Within PBEsol, tetragonal Ga<sub>3</sub>CuP<sub>2</sub>Se<sub>2</sub> (space group P-4m2, No. 115) is found to have a formation energy of -0.4 eV/atom.
tetragonal CoFeCaP<sub>2</sub> (space group I-4m2, No. 119) was studied in PBEsol, where its elastic constant C33 equals 128.5 GPa, its elastic constant C44 equals 109.8 GPa, its Poisson's ratio (Hill average) equals 0.180, its longitudinal speed of sound in a polycrystal equals 6.856 km/s, its transverse speed of sound in a polycrystal equals 4.284 km/s and its elastic Debye temperature equals 588.7 K.
Within MS2, orthorhombic ordered ZnSe<sub>0.25</sub>Te<sub>0.75</sub> (space group Amm2, No. 38) is found to have a theoretical smallest direct gap of 0.981 eV.
cubic TiAg<sub>3</sub>NaS<sub>4</sub> (space group P-43m, No. 215) was studied in PET-OMat-S (machine-learned potential) (remark: without LO-TO splitting), where its highest zone-center phonon frequency equals 373 cm-1.
monoclinic GaInPSb (space group Cc, No. 9) was studied in HSE06, where its theoretical band gap equals 1.0 eV.
Within TASK, rhombohedral ordered MgSe<sub>0.5</sub>Te<sub>0.5</sub> (space group R-3m, No. 166) (biaxial ε<sub>∥</sub> = -1.6%, (0001) plane) is found to have a theoretical band gap of 2.3 eV.
orthorhombic AuSbS<sub>2</sub> (space group Pnma, No. 62) was studied in r²SCAN+D3(BJ), where its lowest optical phonon at the zone centre (negative if imaginary) equals -51.18 cm⁻¹.
cubic ordered RbCl<sub>0.25</sub>Br<sub>0.75</sub> (space group Pm-3m, No. 221) (under uniaxial strain of -2.4% in the [110] direction) was studied in HSE06 (remark: without LO-TO splitting), where its highest zone-center phonon frequency equals 95 cm-1.
cubic ordered Ta<sub>0.5</sub>Nb<sub>0.5</sub>V<sub>2</sub> (space group F-43m, No. 216) was studied in rev-vdW-DF2, where its density of states within about 0.2 eV of the Fermi level equals 1.538 states/eV per atom.
Within HSEsol, cubic GaFeSi (space group F-43m, No. 216) (remark: doubtful: a missing or small moment may come from starting with too little spin, or none; without LO-TO splitting) is found to have a highest zone-center phonon frequency of 302 cm-1.
Within r²SCAN, tetragonal Pt<sub>3</sub>Nb (space group I4/mmm, No. 139) is found to have a density of 18.01 g/cm³, a mean distance to the nearest neighbour of 2.784 Å, a lattice constant a of 3.938 Å, a lattice constant c of 8.067 Å and a mean distance from the Pt site to its 12 nearest neighbours of 2.807 Å.
orthorhombic aluminum arsenate (space group Cmmm, No. 65) was studied in mBJ, where its hole mass (harmonic mean over directions) equals 1.528 m_e.